{"compound": "C-on-O substitutional defect near the amorphous HfO2/amorphous InGaZn4O7 heterointerface", "system": "3.7 Å into the amorphous InGaZn4O7 from interface 1", "method": "HISS", "remark": "one site in one model; shallow levels aren't counted; a nearby site is lower; a lower state of another sort isn't counted; includes a wider rearrangement of the stack", "lowest-formation-energy charge state with the Fermi level at the valence band edge of amorphous InGaZn4O7 [e]": 6, "q(E_F = E_CBM), a-InGaZn4O7 [e]": 4}